trigonal Au₂Pt₃ (space group P-3m1) by HSE06 → bulk modulus 216 GPa
orthorhombic Ta₂TiC₂ (space group Immm) by HSE06 → bulk modulus 234 GPa
NbAl (space group P21/m) by PET-OMAD-S (machine-learned potential) → bulk modulus 138 GPa
orthorhombic calcium disulphide (CaS₂) (space group Immm) by SevenNet-l3i5 (machine-learned potential) → bulk modulus 42 GPa
monoclinic CdSrBaB₂O₆ (space group Cm) by PBEsol → bulk modulus 92 GPa
rhombohedral Cd₇STe₆ (space group R-3m) by PBEsol → bulk modulus 59 GPa
trigonal Hf₄CN₃ (space group P-3m1) by PET-OMat-S (machine-learned potential) → bulk modulus 231 GPa
Hf2V3Rh (space group R-3m) by PBEsol → bulk modulus 187 GPa
tetragonal ZnSr₄ (space group I4/mmm) by PBEsol → bulk modulus 17 GPa
trigonal Mo₂Hf₃TiC₃ (space group P3m1) by MACE-MPA-0 (machine-learned potential) → bulk modulus 177 GPa
tetragonal AlAgGeS₄ (space group I-4) by PET-OMAD-S (machine-learned potential) → bulk modulus 39 GPa
orthorhombic Si₃CSn₂ (space group Imm2) by PBEsol → bulk modulus 85 GPa
trigonal MoZrSe₂Te₂ (space group P3m1) by rVV10 → bulk modulus 36 GPa
hexagonal AuLuSi (space group P6₃/mmc) by MACE-MPA-0 (machine-learned potential) → bulk modulus 99 GPa
hexagonal AlPt₅ (space group P-62m) by PET-OMat-S (machine-learned potential) → bulk modulus 221 GPa
tetragonal La₂C (space group P4/mmm) by PBEsol → bulk modulus 64 GPa